According to DD-RSH-CAM, silver in an interstitial position in γ-indium monoselenide (space group R3m) has a nearest-neighbour Ag–Se distance, charge state +1 of 2.81 Å. According to PBEsol, randomly placed Ru atoms on Cu sites in copper dialuminide (space group I4/mcm) (concentration 19% on the copper sublattice, 6.2 per 100 sites overall) has a typical dNN(Ru–Ru) of 4.29 Å, a typical separation of Ru from its nearest Cu neighbour of 2.50 Å, a typical separation of Ru from its nearest Al neighbour of 2.52 Å, a typical dNN(Cu–Cu) of 2.37 Å, a typical separation of Cu from its nearest Al neighbour of 2.53 Å and a typical dNN(Al–Al) of 2.73 Å. At the HSE06 (relaxed in HSE06) level, oxygen vacancy in amorphous indium–tin oxide (In:Sn atomic ratio 5:1) (Fermi level at the conduction band edge, relative to ½O2) (remark: a learned potential made the glass; not checked against measurements; some of its traps are shallow in r2SCAN, and may ionise in a larger cell; at some sites another trap is over 1 eV lower) shows a formation energy spread (1σ) over sites at charge 0 of 0.79 eV. At the r2SCAN level, silver in an interstitial position in α-alumina (net spin moment: 2 μB for charge +3, 1 μB for charge +2) (remark: the same atoms are lower as another defect; such energies were too low in their lab check) shows a vertical emission energy for radiative capture of an electron by the defect in charge state +3 of 5.53 eV and a Franck-Condon photoionization energy for hole release from charge +3 of 1.62 eV. At the rev-vdW-DF2 level, an ordered monolayer of the amine C4H11N (R-NH2 → RNH2*, R = butyl) on unmodified MgO (100) surface (3.25 molecules/nm², 2 per cell) (remark: this kind of calculation missed its lab check) shows a monolayer thickness (top atom of the uncoated surface to top atom of the molecules, excluding H) of 4.3 Å. According to RPBE//r2SCAN+rVV10, the reaction Si-H* + GeBr4 → Si-GeBr3* + HBr (ligand exchange on a hydrogen-ended surface) on hydrogen-passivated Si(100)-2×1 surface with one H bonded to each dimer Si atom (in-plane supercell area of 1.18 nm²) (remark: not checked against measurements) has a reactant adsorption energy (negative if bound) of 0.37 eV, an E(separated products) − E(separated reactants) of 0.42 eV, an energy of reaction with all products still adsorbed, relative to the isolated reactants of 0.43 eV and an E_des of the gas-phase product of -0.01 eV. At the harmonic transition-state theory on r2SCAN+rVV10//rev-vdW-DF2 level, the reaction Ir(acac)3* → Ir(CH3C(O)CC(CH3)O)(acac)2* + H* on Ir(211) precovered with 5.5 CO per nm² (1.82 nm² cell, acac: acetylacetonate) (remark: the same calculation in rev-vdW-DF2 missed its lab check on clean surfaces' barriers; any barrier to entering the layer is left out; may be too fast, as any rise to the separated fragments isn't counted) shows a base-10 logarithm of the reaction probability per incident gas molecule at 300 °C, if not blocked by the layer of 0.0. At the rev-vdW-DF2 level, the band of the antisymmetric Hf-O stretch of O bonded to three Hf and Mo (mixed with the Mo-O stretch of OH bonded to Hf and Mo; the 3rd highest in wavenumber of 3 such; one mode per cell) at the reacting site after the step O-MoF5* + H2O → O-MoF4(OH)* + HF (earlier: MoF6 binds at O-H and loses F as HF) on hydroxylated monoclinic HfO2(-111) slab carrying 2.3 bridging and 2.3 terminal OH groups per square nanometer (in-plane cell area of 1.3 nm²) (remark: other bonds also changed, which the equation doesn't show; the product may have lower forms) shows an average bond length for the stretching mode of 2.273 Å. According to harmonic transition-state theory on rev-vdW-DF2, the reaction Rh(acac)(cod)* → Rh(acac)* + cod* on Rh(211) precovered with 11.2 H per nm² (1.78 nm² cell, acac: acetylacetonate, cod: 1,5-cyclooctadiene) (remark: this method missed its lab check on clean surfaces' barriers; a lower path may have been missed; only an estimate, as no saddle converged; may be too fast, as any rise to the separated fragments isn't counted) has a 200 °C forward rate constant, log10(k/s⁻¹) of 2.2, a 300 °C forward rate constant, log10(k/s⁻¹) of 4.0, a 400 °C forward rate constant, log10(k/s⁻¹) of 5.3 and a base-10 logarithm of the reaction probability per incident gas molecule at 300 °C, if not blocked by the layer of 0.0. According to a mean-field microkinetic model on r2SCAN+rVV10//rev-vdW-DF2 (worse than guessing on published processes), (0001)-oriented Co coated with Co by thermal ALD (CoCp2, then O2) (doses: 10 Pa for 2 s then 100 Pa for 10 s, with 5 s purges) (remark: this model missed its lab check; the growth of metal is probably false, as such processes give oxides; the model has no sink for the precursor's carbon, so any that stays limits growth; no growth of Co, with solid Co3O4 favoured; that may be false, as this functional puts deposition too far uphill) has a net Co loading per cycle at T = 100 °C of 0.00 atoms/nm² and a net Co loading per cycle at T = 200 °C of 0.00 atoms/nm². At the HSE06 level, substrate-free 1L 1T-ZrSe2 containing an intralayer H interstitial (remark: the same atoms are lower as another defect; a carrier spreads over the cell; such sites, shapes and spins missed their lab check) shows a total magnetic moment (spin only) in charge state 0 of 1 Bohr magnetons, a nearest-neighbour H–Zr distance in charge state 0 of 2.07 Å and a q_Bader(H), charge state 0 of -0.49 e. At the r2SCAN+rVV10 level, the reaction Si-C + HBr → Si-Br + H-C of one molecule with one Si-C bond in amorphous silicon oxycarbide with 9% C and no H (modelled as Si42C10O64) (at one 1.89 Å bond picked as typical, with the attacked Si bonded to 2 O and 2 C, and the leaving C to 4 Si at angles of 82°, 112° and 120° to the bond, with the molecule beside it, before it reacts) (remark: the glass is a bond-switching model) shows a Bader effective charge of the Si being attacked of 3.03 e, a Bader charge of the leaving carbon of -2.74 e, a net atomic charge of the molecule's Br from Bader analysis of -0.15 e and a q_Bader(transferred H) of 0.16 e.